Simulation summary

| Compound | Case | Theory | Remark | Formation energy for E_F in the middle of the band gap [eV] | Preferred defect charge q with the electron chemical potential at mid-gap [e] | Formation energy (charge +2, Fermi level at VBM) [eV] | Formation energy (charge 0, Fermi level at VBM) [eV] |
|---|---|---|---|---|---|---|---|
| rhombohedral BaTiO3 | C-on-Ba substitution (CBa), μ_i = μ_i(pure element) for every species | HSE | not checked against measurements | 5.77 | 2 | 1.48 | 8.83 |